Computed values

Within rev-vdW-DF2, adsorbed CO on Si-terminated TaSi2(10-12) is found to have a shortest bond from adsorbate C to surface Ta of 2.12 Å and a C-O bond length within the adsorbate of 1.16 Å.

thiophene adsorbed on bare cubic TaN(100), distorted (coverage 0.65 per nm², intact) was studied in r²SCAN+rVV10 (remark: the thin slab distorts; the surface is metastable, as it has a lower form), where its shortest bond from adsorbate C to surface Ta equals 2.31 Å, its shortest bond from adsorbate S to surface Ta equals 2.62 Å, its largest change in S-C bond length on adsorption equals 0.168 Å, its largest change in C-C bond length on adsorption equals 0.117 Å and its largest change in C-H bond length on adsorption equals 0.016 Å.

Zr(NMe2)4 adsorbed on bare Ta(110) (molecular adsorption, coverage 0.81 nm⁻²) was studied in r²SCAN+rVV10, where its shortest bond from adsorbate C to surface Ta equals 2.78 Å, its shortest bond from adsorbate N to surface Ta equals 2.26 Å, its largest change in Zr-N bond length on adsorption equals 0.165 Å, its largest change in C-N bond length on adsorption equals 0.032 Å and its largest change in C-H bond length on adsorption equals 0.020 Å.